{"compound": "PbRu2La2", "space_group": "Cmmm, orthorhombic", "method": "r²SCAN", "remark": "the magnetic order is undecided", "largest atomic moment [μB]": 0.37, "magnetisation [T]": 0.00, "size of the spin polarisation at Fermi level [%]": 0.0, "lead of parallel spins over the best other order [meV per magnetic atom]": -2.8}
{"compound": "hydrogen silsesquioxane (H2Si2O3)", "space_group": "P321, trigonal", "method": "r2SCAN+rVV10", "net moment [μB per atom]": 0.00}
{"compound": "TlSbF8", "space_group": "P-1, triclinic", "method": "optB86b-vdW", "density [g/cm³]": 5.54, "energy above competing phases [meV/atom]": 13}
{"compound": "β-rubidium oxalate", "method": "r²SCAN", "net moment [μB per atom]": 0.00}
{"compound": "Ge: germanium with 2 C added and 3 Ge removed, structure e70e41", "method": "PBEsol", "energy from the start [eV]": -0.27}
{"compound": "L12 Co3Cr(111) surface", "method": "PBE", "work function [eV]": 4.97}
{"compound": "K2ZnS2O6", "space_group": "R-3m, rhombohedral", "method": "r²SCAN", "volume [Å³ per atom]": 19.6}
{"compound": "dicesium disulfide (Cs2S2)", "space_group": "Immm, orthorhombic", "method": "r²SCAN", "net moment [μB per atom]": 0.00}
{"compound": "Mg2PoTe(10-10) surface", "space_group": "P3m1, trigonal", "method": "r2SCAN+rVV10", "surface energy [J/m²]": 0.39}
{"compound": "Os2USi2", "space_group": "I4/mmm, tetragonal", "method": "r²SCAN", "energy of formation [eV per atom]": -0.68}
{"compound": "SrLi2O2", "space_group": "P-3m1, trigonal", "method": "r²SCAN", "density [g/cm³]": 3.73, "energy above competing phases [meV/atom]": 48, "cohesive energy [eV/atom]": 4.46}
{"compound": "Ta Σ3(112) with B", "method": "PBE", "boundary energy [J/m²]": -0.120, "segregation energy [eV per solute]": -0.617, "segregation energy of the least bound solute [eV]": -0.617, "boundary expansion [Å]": 0.320}
{"compound": "Ta6C2N(11-22) surface", "space_group": "P-31m, trigonal", "method": "r²SCAN", "work function [eV]": 3.76}
{"compound": "Al6Ca", "space_group": "P42/mnm, tetragonal", "method": "PBEsol", "energy of formation [eV per atom]": -0.10}
{"compound": "Cu2ZnGeO4", "space_group": "P2/m", "system": "no spin", "method": "HSE06+D3", "volume [Å³ per atom]": 10.8}
{"compound": "LuTaO4", "space_group": "I41/a", "method": "HSE06", "calculated band gap [eV]": 6.03}